* intermetallic Ti₆Fe₅Al (No. 71): SevenNet-0 (machine-learned potential) K0 181 GPa
* intermetallic Ba₆NiAu (No. 163): DFT (PBEsol) theoretical bandgap energy 0.00 eV
* wurtzite CdS (P63mc): HSE06 hybrid DFT theoretical bandgap energy 2.20 eV [experiment: band gap 2.4 eV (greenockite)]
* cubic InP (No. 216), +4.5% [001]/[110] shear strain: HSE06 hybrid DFT average electron effective mass 0.08 mₑ [experiment: unstrained InP (F-43m): electron mass 0.077 m_e (at Γ)]